DFT results

r2SCAN-L predicts that Nb2V3Al (R-3m) (-2.4% biaxial strain in the (11-20) plane) has a density of states within about 0.2 eV of the Fermi level of 1.060 states/eV per atom.